Calculated properties

r²SCAN+rVV10 gives a single Ru adatom on Cu(111) with Ag in a quarter of its top layer (remark: not checked against measurements; the added element's arrangement is assumed) a hopping diffusion barrier in the easiest direction of 0.520 eV and a barrier for exchange with a surface atom of 1.059 eV.

r²SCAN+rVV10 gives an individual Mo adatom on Ru(0001) at +3% (tensile) in-plane biaxial strain (remark: not checked against measurements) a hopping diffusion barrier in the easiest direction of 0.546 eV.

GGA-PBEsol predicts that a single Ru adatom on Mo(110) with Ru in a quarter of its top layer (remark: not checked against measurements; the added element's arrangement is assumed) has a hopping diffusion barrier in the easiest direction of 0.884 eV.

GGA-PBEsol predicts that an individual Ge atom on the (111) surface of Ir (remark: the same calculation in r2SCAN+rVV10 missed its lab check on barriers) has a hopping diffusion barrier in the easiest direction of 0.196 eV.

r²SCAN+rVV10 predicts that a single Mo adatom on one layer of pseudomorphic Co on Rh(111) (remark: not checked against measurements; a lower route may have been missed; the adatom is metastable, as it's lower once it enters or rearranges the surface; it's partly embedded in the top layer; the added element's arrangement is assumed) has a hopping diffusion barrier in the easiest direction of 0.768 eV and a barrier for exchange with a surface atom of 0.488 eV.